Calculated properties

| Compound | System | Theory | Remark | Result |
|---|---|---|---|---|
| Si(111), with one H on each top Si atom | etch step (*Si)SiH2Cl → *SiCl + SiH2(g) (SiH2 leaving), 1.15 nm² cell | r2SCAN+rVV10 | this method missed its lab check on barriers; a lower path may exist; the products lie above the transition state; the saddle covers only part of the step; the saddle may be that of another motion | activation barrier 2.40 eV; overall reaction barrier, taken as the greatest climb from any state to a later one on the energy profile including desorption 2.96 eV |
| α-cristobalite SiO₂(101) with single silanols (one OH per surface Si) at 4.9 per nm² | reaction In-O-H* + Hf(NMe2)4 → In-O-Hf(NMe2)3* + HNMe2 (next cycle's ligand exchange; following O-H* + InMe3 → O-InMe2* + CH4 and then O-InMe2* + H2O → O-InMe(OH)* + CH4 and then O-InMe(OH)* + H2O → O-In(OH)2* + CH4; the grafted In is bonded to one O and one OH of the surface), 1.63 nm² surface cell | HSE06-D3(BJ)//r2SCAN+rVV10 | r2SCAN+rVV10 missed its lab check on barriers; a barrierless path may exist; a lower path may exist | activation energy from the adsorbed state 0.48 eV; apparent activation energy (TS relative to the separated reactants) -1.73 eV; reverse reaction barrier relative to the adsorbed product state 1.09 eV; energetic span of the reaction path, desorption included (largest rise from any state to a later one) 1.41 eV |
| amorphous Si3N4 with 4.3 NH2 and 4.3 NH per nm², carrying the product of Mo(CO)6 → Mo(CO)5* + CO | reaction Mo(CO)5* + H2 → Mo(CO)4(H2)* + CO, 1.16 nm² supercell | rev-vdW-DF2//r2SCAN+rVV10 | not checked against measurements; its edge-sharing tetrahedra may be unusually reactive; one patch of a glass that a learned potential made; the ligand could probably leave far faster unaided; the slab has a lower form | activation barrier from the adsorbed state 1.47 eV; apparent barrier (transition state vs. separated reactants) 1.37 eV |
| Si(001)-(2×1):H with non-rebonded SB steps | reaction H* + H* → H2(g) (recombinative desorption) at two neighbouring atoms of a step's edge (Si-H and Ge-H), 4.73 nm² surface cell | HSE06-D3(BJ)//r2SCAN+rVV10 | r2SCAN+rVV10 missed its lab check on barriers; a spin crossing wasn't calculated; a state with two lone dangling bonds may have a lower, spin-polarized form | reaction barrier 2.19 eV; reverse reaction barrier relative to the adsorbed product state 0.03 eV |